cubic Ba1 Pb1 Se2 [Fd3̄m, No. 227], K_Ba defect by r2SCAN, against HSE06's band edges => acceptor-related photoluminescence band maximum ħω_max 1.80 eV, defect capture barrier Eb (classical) 1.71 eV
tetragonal Al1 O4 Pa1 [I4₁/amd, No. 141], N_O defect by the study of a defect (r2SCAN, against HSE06's band edges) => acceptor-related photoluminescence band maximum ħω_max 1.50 eV, defect formation energy at mid-gap under the most favorable growth conditions 2.24 eV
Y2Zn2S5 [C2/c], P on S's site by r2SCAN, against HSE06's band edges => acceptor-related photoluminescence band maximum ħω_max 1.39 eV, defect capture barrier Eb (classical) 0.88 eV